Calculated properties

Co2PtAl (Pmmm) / DFT-PBEsol / electronic DOS in a window of about ±0.2 eV centered on the Fermi energy: 1.172 states/eV per atom / mean carrier speed at the Fermi energy: 2.308 10⁵ m/s / spin polarization P close to the Fermi level: -62.98 % / polycrystalline shear modulus in the Voigt-Reuss-Hill approximation: 86.17 GPa / modulus of elasticity (Hill average): 227.7 GPa / largest atomic spin magnetic moment: 1.144 Bohr magnetons
wurtzite BP (P63mc), (10-10)-oriented surface, 16.6 Å thick / DFT-r2SCAN / ionization potential: 5.1 eV
CaSeO4 (I41/a), (001) surface, 11.6 Å film / HSE06@PBE / theoretical direct gap E_g,dir: 5.504 eV
monoclinic W2NbTa (P2/m), zirconium at the tantalum position, 25% Zr-doped / DFT-PBE / electronic DOS in a window of about ±0.4 eV centered on the Fermi energy: 0.774 states/eV per atom
HfZrCl6 (P-31m) / PBE+D3(BJ) / electronic DOS in a window of about ±0.4 eV centered on the Fermi energy: 0.296 states/eV per atom
tetragonal RhZr2 (I4/mcm) / AM05 / electronic DOS in a window of about ±0.4 eV centered on the Fermi energy: 1.266 states/eV per atom
LaCu2In (Fm-3m), Pd substituting for Cu, 1 in 16 / DFT-PBE (remark: doubtful: it includes the strain energy of another functional's geometry) / energy of substitution: -0.7 eV
tetragonal TiCrN2 (P4/mmm), (110)-oriented surface, 8.3 Å thick / DFT (LDA) / work function: 3.6 eV
cubic BiTl (F-43m), (110)-oriented surface, 5.0 Å thick / SevenNet-l3i5 (machine-learned potential) / surface energy per unit area: 0.2 J/m^2
LiBiO3 (R-3) / DFT-PBE (remark: doubtful) / hole effective mass (harmonic mean over directions): 3.534 m_0
tetragonal Al6ZrHf (I4mm), (100)-oriented surface, 8.0 Å thick / DFT-PBEsol / work function: 4.3 eV
monoclinic ZrO2 (P21/c), (001) surface, 5.2 Å film / DFT-PBE / electron affinity χ: 3.1 eV; vs experimental value: ZrO2 (phase not stated): electron affinity = 2.07 eV